Formula, Symmetry, Case, Functional, Result
enargite-type copper thiophosphate, -, "I_S (site 2 of 3), x_I = 12.5%", DFT (r2SCAN), lattice constant a 7.306 Å; lattice constant b 6.395 Å; lattice constant c 6.306 Å; mean distance from the doped site to its 4 nearest neighbours 2.669 Å; change in volume per atom 7.391 %
rhombohedral RbKPb₂I₆, R3, "Se_I (site 1 of 2), sublattice concentration 1/18", DFT (r2SCAN), lattice constant a 8.678 Å; lattice constant c 21.70 Å; mean distance from the doped site to its 4 nearest neighbours 3.172 Å; change in volume per atom -1.966 %
PtSSe, P3m1, -, r2SCAN+rVV10, lattice constant a 3.638 Å; lattice constant c 15.78 Å
orthorhombic Al₂NP, Pmc2₁, "C_P, x_C = 25%", DFT (r2SCAN), lattice constant a 3.273 Å; lattice constant b 6.033 Å; lattice constant c 5.574 Å; mean distance from the doped site to its 4 nearest neighbours 2.053 Å; change in volume per atom -6.720 %
rhombohedral Po₂Bi₂Se, R3̄m, "Cl_Se, sublattice concentration 1/7", r2SCAN+D3(BJ), lattice constant a 4.398 Å; lattice constant c 30.77 Å; mean distance from the doped site to its 6 nearest neighbours 3.202 Å; change in volume per atom 0.207 %
rhombohedral HgGa₄Sb₄Se, R3m, "Al_Ga (site 4 of 4), sublattice concentration 1/16", DFT (r2SCAN), lattice constant a 4.344 Å; lattice constant c 53.21 Å; mean distance from the doped site to its 4 nearest neighbours 2.668 Å; change in volume per atom 0.134 %
ScAg2GaS4, I-4, -, DFT (PBEsol), lattice constant a 5.624 Å; lattice constant c 11.17 Å
hexagonal FeCo₄Pt, P6/mmm, -, DFT (PBEsol), lattice constant a 3.986 Å; lattice constant c 5.025 Å; density 11.69 g/cm³; mean distance to the nearest neighbour 2.372 Å; shortest distance between two atoms 2.301 Å
hexagonal Ag₂In, P6̄m2, "Zn_In (site 1 of 3), sublattice concentration 1/16", DFT (r2SCAN), lattice constant a 3.086 Å; lattice constant c 27.93 Å; mean distance from the doped site to its 12 nearest neighbours 2.970 Å; change in volume per atom -1.040 %
L12 NbRu₃, -, "Co_Ru, x_Co = 4.17%", DFT (r2SCAN), lattice constant a 3.862 Å; mean distance from the doped site to its 12 nearest neighbours 2.703 Å; change in volume per atom -0.708 %
tetragonal Hf₃Si₂, P4/mbm, "Pd_Si, x_Pd = 12.5%", DFT (r2SCAN), lattice constant a 7.041 Å; lattice constant c 3.664 Å; mean distance from the doped site to its 9 nearest neighbours 2.778 Å; change in volume per atom 1.263 %
LiNbO3-type magnesium titanate, R3c, "Na_Mg, sublattice concentration 1/8", DFT (r2SCAN), lattice constant a 5.100 Å; lattice constant c 13.75 Å; mean distance from the doped site to its 6 nearest neighbours 2.280 Å; change in volume per atom 1.280 %